First-principles data

| Compound | Symmetry | Case | Method | Remark | Result |
|---|---|---|---|---|---|
| Cd3Se2Te | #9 | (010) surface plane, 3.8 Å film | DFT (PBEsol) | - | calculated bandgap 1.7 eV |
| V3W3Cr2 | - | (010) film, about 8 Å thick ({110} on the underlying tetragonal axes), with Ta for the outermost V | EV93 | doubtful | density of states N(E) averaged over approximately EF ± 0.2 eV 0.820 states/eV per atom |
| yttrium gallium oxide Y3GaO | #221 | neutral Y monovacancy, 40-atom cell, from the pure elements | hybrid DFT (HSE06) | doubtful: it includes the strain energy of another functional's geometry | defect formation energy 0.3 eV |
| Cu2ZrS3 | C2/m | - | DFT (PBEsol) | - | heat of formation -0.9 eV/atom |
| Cd3HgSTe4Zn | #1 | - | hybrid DFT (HSE06) | - | calculated bandgap 1.3 eV |
| zirconium nitride Zr3N | #167 | (10-10) surface plane, 8.1 Å film | DFT (r2SCAN) | - | mean nearest-neighbor separation 2.163 Å; z_max − z_min of the slab's atomic positions 6.624 Å; minimum atomic pair distance r_min 2.020 Å |
| Co2Ni2CuRu2 | Pm | - | hybrid DFT (HSE06) | - | net magnetic moment μ 1.2 μB/atom |
| CNb4O8Sr2Ta | #42 | middle pair | MACE-MPA-0 (machine-learned potential) | - | energy of the pair relative to the two isolated defects 0.196 eV |